* Si(100)-2×1 slab with one OH on every dimer atom on one side of the row and one H on every dimer atom on the other, reaction O-H* + Zr(NMe2)4 → O-Zr(NMe2)3* + HNMe2 (first ligand exchange), 1.18 nm² surface cell: HSE06-D3(BJ)//r²SCAN+rVV10 (remark: not checked against measurements) adsorption energy before reaction (negative if bound) -1.35 eV
* hydrogen-terminated germanium (110) with one Ge-H bond per top-layer atom, etch step (*Ge)(*GeH)2Ge• + CH3F(g) → (*Ge)(*GeH)2GeF + CH3(g) (the dangling bond taking F from CH3F), 1.36 nm² supercell: HSE06-D3(BJ)//r²SCAN+rVV10 (remark: not checked against measurements) adsorption energy before reaction (negative if bound) -0.17 eV, reaction energy (from the separated reactants to the separated products) 0.09 eV, reaction energy (from the separated reactants to the adsorbed products, before desorption) -0.05 eV, desorption energy of the gaseous product 0.14 eV
* Ge(001)-(2×1) with all other surface sites capped by H, reaction SiHCl3(g) → SiHCl2* + Cl* (dissociative adsorption; SiHCl2 goes to the Ge atom and Cl to the Sn atom) at neighbouring atoms of two dimers in one row (bare Ge and bare Sn), surface cell area 2.56 nm²: rev-vdW-DF2//r²SCAN+rVV10 (remark: not checked against measurements) adsorption energy before reaction (negative if bound) -0.44 eV, reaction energy (from the separated reactants to the product) -1.27 eV
* bare α-quartz SiO₂(0001), dangling bonds closed as Si–O–Si bridges, etch step (*O)3SiF + H2O(g) → (*O)2SiF(OH) + *OH (H2O breaking the Si-O back bond; once the site has reacted with 1 HF), 1.44 nm² supercell: HSE06-D3(BJ)//r²SCAN+rVV10 (remark: not checked against measurements) adsorption energy before reaction (negative if bound) -0.25 eV, reaction energy (from the separated reactants to the product) 0.17 eV, reaction energy (from the separated reactants to the product, at the best site found) 0.06 eV
* a-Al₂O₃ surface, OH coverage 7.2 nm⁻², reaction O-H* + WF6 → O-WF5* + HF (first ligand exchange), surface cell area 1.11 nm²: RPBE//r²SCAN+rVV10 (remark: not checked against measurements; one patch of a glass that a learned potential made; other bonds change too) adsorption energy before reaction (negative if bound) 0.16 eV, reaction energy (from the separated reactants to the separated products) -0.14 eV, reaction energy (from the separated reactants to the adsorbed products, before desorption) -0.40 eV, desorption energy of the gaseous product 0.26 eV
* fluorinated rutile SnO₂(110) slab with 9.3 surface F per nm², ligand transfer F* + HCl → Cl* + HF, which hands Cl to a top Sn atom (originally bonded to 5 O and 1 F), surface unit cell of 1.29 nm²: r²SCAN+rVV10 (remark: not checked against measurements; sensitive to the slab's thickness) adsorption energy before reaction (negative if bound) -0.34 eV, reaction energy (from the separated reactants to the separated products) -0.22 eV, reaction energy (from the separated reactants to the adsorbed products, before desorption) -0.64 eV, desorption energy of the gaseous product 0.41 eV
* bare (1̄11) surface of monoclinic ZrO₂, etch step Br2(g) → Br (on 1 O) + Br (on 1 Zr) (Br2 breaking its Br-Br bond), 1.33 nm² supercell: RPBE//r²SCAN+rVV10 (remark: not checked against measurements) adsorption energy before reaction (negative if bound) -0.02 eV, reaction energy (from the separated reactants to the product) 0.41 eV
* amorphous Si₃N₄ slab bearing 4.3 NH₂ and 4.3 NH per square nanometer of surface, etch step (*N)3Si(OH) + H2O(g) → (*N)2Si(OH)2 + *NH (H2O breaking the Si-N back bond), cleavage of the 1.79 Å bond of the Si initially coordinated by O at 1.65 Å and N at 1.73, 1.78 and 1.79 Å, cell area 1.16 nm²: HSE06-D3(BJ)//r²SCAN+rVV10 (remark: not checked against measurements; one patch of a glass that a learned potential made; one site of one small amorphous model; the surface is metastable, as it has a lower form) adsorption energy before reaction (negative if bound) -0.81 eV